- Mg2IrAu (Fm-3m): r²SCAN optical dielectric constant (real part, 633 nm) -11, imaginary relative permittivity (2nk) at 633 nm 14
- Ba2Al (I4/mmm): r2SCAN+rVV10 optical dielectric constant (real part, 633 nm) -3.7, imaginary relative permittivity (2nk) at 633 nm 12
- BaPd2InGe (P4/nmm): r²SCAN optical dielectric constant (real part, 633 nm) -6.9, imaginary relative permittivity (2nk) at 633 nm 12
- PuAgSn (P63/mmc): r²SCAN optical dielectric constant (real part, 633 nm) 0.57, imaginary relative permittivity (2nk) at 633 nm 20
- ZrMnNiAl5 (I4mm, no. 107): r²SCAN optical dielectric constant (real part, 633 nm) 1.9, imaginary relative permittivity (2nk) at 633 nm 23
- PdPt8In2 (Immm): r²SCAN optical dielectric constant (real part, 633 nm) -12, imaginary relative permittivity (2nk) at 633 nm 22
- Pt3Zn (Cmmm, no. 65): r²SCAN optical dielectric constant (real part, 633 nm) -13, imaginary relative permittivity (2nk) at 633 nm 18
- ZrPdPt4 (Cmcm, no. 63): r²SCAN optical dielectric constant (real part, 633 nm) 0.84, imaginary relative permittivity (2nk) at 633 nm 25
- La2Ru4Ge3P (P4mm, no. 99): r²SCAN optical dielectric constant (real part, 633 nm) 8.0, imaginary relative permittivity (2nk) at 633 nm 15
- AgAu2Sn2 (Immm, no. 71): r²SCAN optical dielectric constant (real part, 633 nm) -25, imaginary relative permittivity (2nk) at 633 nm 16
- Ca2Ni4SnSi (P-3m1, no. 164): r²SCAN optical dielectric constant (real part, 633 nm) -1.9, imaginary relative permittivity (2nk) at 633 nm 9.9
- HfZrIn2 (Cmmm): r²SCAN optical dielectric constant (real part, 633 nm) 3.3, imaginary relative permittivity (2nk) at 633 nm 17
- ZrAu (P4/nmm, no. 129): r²SCAN optical dielectric constant (real part, 633 nm) 10, imaginary relative permittivity (2nk) at 633 nm 22
- Yb2Au (Pnma, no. 62): r²SCAN optical dielectric constant (real part, 633 nm) -4.4, imaginary relative permittivity (2nk) at 633 nm 18
- Hf3Mo2Pt (P-3m1, no. 164): r²SCAN optical dielectric constant (real part, 633 nm) -4.7, imaginary relative permittivity (2nk) at 633 nm 28
- NbPdPt (Cmcm, no. 63): r²SCAN optical dielectric constant (real part, 633 nm) 5.3, imaginary relative permittivity (2nk) at 633 nm 21
- HfZn2Al5 (C2/m, no. 12): r²SCAN optical dielectric constant (real part, 633 nm) -1.8, imaginary relative permittivity (2nk) at 633 nm 38
- YV6Sn4Ge2 (P6/mmm, no. 191): r²SCAN optical dielectric constant (real part, 633 nm) 7.5, imaginary relative permittivity (2nk) at 633 nm 21
- Ga14AlSn (P4/mmm, no. 123): r²SCAN optical dielectric constant (real part, 633 nm) -61, imaginary relative permittivity (2nk) at 633 nm 19
- NiZr2N2 (I4/mmm): r²SCAN optical dielectric constant (real part, 633 nm) 4.5, imaginary relative permittivity (2nk) at 633 nm 10
- NiRuGaAl (F-43m, no. 216): r²SCAN optical dielectric constant (real part, 633 nm) 1.6, imaginary relative permittivity (2nk) at 633 nm 17
- CaMg2Sn3 (Cmmm, no. 65): r²SCAN optical dielectric constant (real part, 633 nm) -9.4, imaginary relative permittivity (2nk) at 633 nm 16
- SrCaAu6 (Pm-3): r²SCAN optical dielectric constant (real part, 633 nm) -0.45, imaginary relative permittivity (2nk) at 633 nm 10
- Hf4C2PS (P-6m2, no. 187): r²SCAN optical dielectric constant (real part, 633 nm) 0.54, imaginary relative permittivity (2nk) at 633 nm 15
- YbAgAuSi2 (I-4m2): r²SCAN optical dielectric constant (real part, 633 nm) 2.2, imaginary relative permittivity (2nk) at 633 nm 13
- BaAu3In2 (Cmcm, no. 63): r²SCAN optical dielectric constant (real part, 633 nm) -9.1, imaginary relative permittivity (2nk) at 633 nm 17
- VNi4Pt4 (I4/mmm): r²SCAN optical dielectric constant (real part, 633 nm) -15, imaginary relative permittivity (2nk) at 633 nm 37
- SrMo4O12 (Im-3m, no. 229): r2SCAN+U optical dielectric constant (real part, 633 nm) 1.9, imaginary relative permittivity (2nk) at 633 nm 0.28
- Sc2Fe5C4 (Fmmm, no. 69): r²SCAN optical dielectric constant (real part, 633 nm) 6.5, imaginary relative permittivity (2nk) at 633 nm 22
- MgZn2Ga5 (Immm, no. 71): r²SCAN optical dielectric constant (real part, 633 nm) -37, imaginary relative permittivity (2nk) at 633 nm 35
- Ti8CN7 (Fm-3m): r²SCAN optical dielectric constant (real part, 633 nm) -6.5, imaginary relative permittivity (2nk) at 633 nm 2.5
- TaVGaC (P63mc, no. 186): r²SCAN optical dielectric constant (real part, 633 nm) 8.4, imaginary relative permittivity (2nk) at 633 nm 16